Calculated properties

Calculations on MgTiO3 (Pm-3m) with PBE0 yield a calculated E$_{g}$ of 3.8 eV. As measured, MgTiO3 (R-3) has a band gap of 3.7 eV (298 K).

With PBE+D3(BJ), we obtain for GaNaSe$_{2}$ (P$\bar{6}$m2) (constrained to the InGaSe$_{2}$ lattice) a mean nearest-neighbour distance of 2.595 Å and a mean bond length between the Na site and its 4 nearest neighbours of 2.824 Å.

With Stillinger-Weber (force field), we obtain for ZnCd$_{3}$Se$_{2}$Te$_{2}$ (P3m1) a volume per atom of 29 Å3/atom.

Calculations on CuIr$_{2}$ (I4/mcm) with GGA-PBEsol yield an elastic constant C$_{33}$ of 437.6 GPa, an elastic constant C$_{44}$ of 79.47 GPa, a Voigt-Reuss-Hill Poisson ratio ν$_{VRH}$ of 0.414, a polycrystalline longitudinal elastic wave velocity v$_{l}$ of 4.367 km s⁻¹, a speed of sound (shear waves, polycrystal) of 1.673 km s⁻¹ and a Debye temperature from elastic constants of 237.5 K.